{"compound": "Al₃Ga₅Sb₈", "space_group": "Cmm2, #35", "system": "point defect Se_Sb (next to 3 Al and 1 Ga), substituted fraction x = 1/16", "method": "r2SCAN", "lattice constant a [Å]": 8.693, "lattice constant b [Å]": 8.729, "lattice constant c [Å]": 12.21, "mean distance from the doped site to its 4 nearest neighbours [Å]": 2.612, "change in volume per atom [%]": -0.426}
{"compound": "C40 tungsten disilicide", "system": "point defect Sn_Si, substituted fraction x = 1/18", "method": "r2SCAN", "lattice constant a [Å]": 4.623, "lattice constant c [Å]": 6.660, "mean distance from the doped site to its 10 nearest neighbours [Å]": 2.710, "change in volume per atom [%]": 2.650}
{"compound": "SrMg2Au", "space_group": "Cmcm", "method": "r2SCAN", "lattice constant a [Å]": 4.429, "lattice constant b [Å]": 11.37, "lattice constant c [Å]": 8.332, "density [g/cm³]": 5.275, "mean distance to the nearest neighbour [Å]": 2.921, "shortest distance between two atoms [Å]": 2.826}
{"compound": "Ga₄Cu₃Sr₂Ge", "space_group": "P4̄m2, #115", "system": "point defect Sn_Ge, substituted fraction x = 1/4", "method": "r2SCAN", "lattice constant a [Å]": 4.250, "lattice constant c [Å]": 10.70, "mean distance from the doped site to its 4 nearest neighbours [Å]": 2.709, "change in volume per atom [%]": 1.080}
{"compound": "Ta₂Zn₃O₈", "space_group": "C2/c, #15", "system": "point defect Lu_Ta, substituted fraction x = 1/4", "method": "PBEsol", "lattice constant a [Å]": 8.927, "lattice constant b [Å]": 8.454, "lattice constant c [Å]": 9.660, "mean distance from the doped site to its 6 nearest neighbours [Å]": 2.169, "change in volume per atom [%]": 2.163}
{"compound": "SnHf₂GeO₈", "space_group": "Pmmm, #47", "system": "point defect F_O (next to 1 Hf and 2 Sn), substituted fraction x = 1/24", "method": "r2SCAN", "lattice constant a [Å]": 3.159, "lattice constant b [Å]": 6.644, "lattice constant c [Å]": 6.775, "mean distance from the doped site to its 3 nearest neighbours [Å]": 2.188, "change in volume per atom [%]": 1.337}
{"compound": "Sn₃Te₂S₂", "space_group": "C2/m, #12", "method": "PBEsol", "lattice constant a [Å]": 15.12, "lattice constant b [Å]": 4.032, "lattice constant c [Å]": 6.844, "density [g/cm³]": 5.647, "mean distance to the nearest neighbour [Å]": 2.767, "β of the conventional cell [°]": 107.8}
{"compound": "Zn₃MgS₄", "space_group": "P4̄3m, #215", "system": "point defect Bi_S, substituted fraction x = 1/16", "method": "r2SCAN", "lattice constant a [Å]": 5.517, "mean distance from the doped site to its 4 nearest neighbours [Å]": 2.676, "change in volume per atom [%]": 3.272}
{"compound": "Zn₂Cd₂SeTe₃", "space_group": "P4̄m2, #115", "system": "point defect Br_Te (next to 4 Cd), substituted fraction x = 1/12", "method": "r2SCAN", "lattice constant a [Å]": 4.388, "lattice constant c [Å]": 12.61, "mean distance from the doped site to its 4 nearest neighbours [Å]": 2.883, "change in volume per atom [%]": 0.641}
{"compound": "H₄FeNBr₃", "space_group": "P6₃, #173", "system": "point defect S_N, substituted fraction x = 1/4", "method": "r2SCAN", "lattice constant a [Å]": 7.612, "lattice constant c [Å]": 6.180, "mean distance from the doped site to its 4 nearest neighbours [Å]": 1.588}
{"compound": "Sc₂PBi", "space_group": "R3̄m, #166", "system": "point defect Hf_Sc, substituted fraction x = 1/14", "method": "r2SCAN", "lattice constant a [Å]": 3.926, "lattice constant c [Å]": 20.20, "mean distance from the doped site to its 3 nearest neighbours [Å]": 2.621, "change in volume per atom [%]": -0.437}
{"compound": "CuBC₄N₄ (copper(I) tetracyanoborate)", "space_group": "P4̄3m, #215", "system": "point defect Au_Cu, substituted fraction x = 1/4", "method": "r2SCAN", "lattice constant a [Å]": 5.463, "mean distance from the doped site to its 4 nearest neighbours [Å]": 2.361, "change in volume per atom [%]": 4.219}